First-principles data

Crystal & Symmetry & System & Functional & Remark & Result \\
\hline
Ba4Ga2O7 & P21/c & K on Ba's site, site 4e at 0.25 0.55 0.79, in the growth that favours it most & r2SCAN with HSE06 band edges & - & formation energy (charge 0, Fermi level at VBM) 1.15 eV \\
barium tetragermanate & #150 & point defect $\mathrm{C_{O}}$, 6g site at (0.25, 0.51, 0.33), under growth conditions most favorable to the defect & r2SCAN with HSE06 band edges & further charges may be stable; The perfect crystal gains by a distortion that a defect or a carrier set off in another calculation, so it is probably unstable at 0 K, and these numbers are for the undistorted form & formation energy (charge +4, Fermi level at VBM) -5.54 eV; formation energy (charge +3, Fermi level at VBM) -3.08 eV; formation energy (charge +2, Fermi level at VBM) -1.19 eV; formation energy (charge +1, Fermi level at VBM) 1.50 eV \\
anti-CdCl2-type caesium oxide & - & point defect $\mathrm{Tm_{Cs}}$, in the growth environment that most promotes this defect & r2SCAN+rVV10 with HSE06 band edges & further charges may be stable & formation energy (charge +1, Fermi level at VBM) -0.47 eV \\
BaGa(BO3)F2 & P63/m & Cl on O's site, in the growth that favours it most & r2SCAN with HSE06 band edges & - & formation energy (charge +1, Fermi level at VBM) -1.16 eV \\
hexagonal La2O3 & P-3m1 & Ir on La's site, in the growth that favours it most & r2SCAN with HSE06 band edges & - & formation energy (charge +1, Fermi level at VBM) 0.05 eV; formation energy (charge -1, Fermi level at VBM) 4.81 eV; formation energy (charge -2, Fermi level at VBM) 7.96 eV \\
CsSbP$_{2}$O$_{8}$ & #147 & point defect $\mathrm{V_{O}}$, Wyckoff 2d, x = 1/3, y = 2/3, z = 0.15, chemical potentials most favourable to this defect & r2SCAN with HSE06 band edges & further charges may be stable & formation energy (charge +2, Fermi level at VBM) -1.93 eV \\
Cd$_{2}$Na$_{14}$O$_{9}$ & #147 & point defect $\mathrm{Na_{Cd}}$, in the growth environment that most promotes this defect & r2SCAN with HSE06 band edges & further charges may be stable & formation energy (charge 0, Fermi level at VBM) 0.62 eV \\
rubidium molybdenyl iodate & #33 & point defect $\mathrm{C_{O}}$, 4a site at x = 0.06, y = 0.52, z = 0.97, in equilibrium with the competing phases the host would decompose into & r2SCAN with HSE06 band edges & - & formation energy (charge +4, Fermi level at VBM) -0.27 eV \\
TbSF & #129 & vanadium-on-terbium substitution, in the growth environment that most promotes this defect & r2SCAN with HSE06 band edges & - & formation energy (charge +2, Fermi level at VBM) 0.91 eV; formation energy (charge +1, Fermi level at VBM) 1.04 eV \\
Bi$_{2}$NdO$_{4}$Br & #123 & point defect $\mathrm{Mn_{Nd}}$, in the growth environment that most promotes this defect & r2SCAN with HSE06 band edges & further charges may be stable & formation energy (charge +3, Fermi level at VBM) -0.75 eV; formation energy (charge +2, Fermi level at VBM) -0.04 eV; formation energy (charge +1, Fermi level at VBM) 0.64 eV; formation energy (charge 0, Fermi level at VBM) 1.23 eV \\
tetradymite (Bi$_{2}$Te$_{2}$S) & #166 & point defect $\mathrm{F_{Te}}$, in the growth environment that most promotes this defect & r2SCAN+rVV10 with HSE06 band edges & further charges may be stable & formation energy (charge -1, Fermi level at VBM) 2.26 eV \\
Zr$_{3}$HfO$_{8}$ & #1 & point defect $\mathrm{Nb_{Hf}}$, in the growth environment that most promotes this defect & r2SCAN with HSE06 band edges & - & formation energy (charge +1, Fermi level at VBM) -3.49 eV; formation energy (charge 0, Fermi level at VBM) 0.50 eV; formation energy (charge -1, Fermi level at VBM) 4.85 eV \\
wolframite-type indium vanadate & - & point defect $\mathrm{Si_{V}}$, in the growth environment that most promotes this defect & r2SCAN with HSE06 band edges & - & formation energy (charge 0, Fermi level at VBM) 2.46 eV; formation energy (charge -1, Fermi level at VBM) 3.42 eV \\
Ba3(AsO4)2 & R-3m & W on As's site, in the growth that favours it most & r2SCAN with HSE06 band edges & - & formation energy (charge +1, Fermi level at VBM) -3.37 eV; formation energy (charge 0, Fermi level at VBM) 1.62 eV; formation energy (charge -1, Fermi level at VBM) 6.86 eV \\
Ba3Sr4O7 & Immm & La on Ba's site, site 2a at 0 0 0, in the growth that favours it most & r2SCAN with HSE06 band edges & further charges may be stable & formation energy (charge +1, Fermi level at VBM) -3.68 eV; formation energy (charge 0, Fermi level at VBM) 0.17 eV \\
Ba3Ti2O7 & Fmm2 & Cl on O's site, site 8c at 0 0.19 0.51, in the growth that favours it most & r2SCAN with HSE06 band edges & further charges may be stable & formation energy (charge +1, Fermi level at VBM) -2.36 eV; formation energy (charge 0, Fermi level at VBM) 1.50 eV \\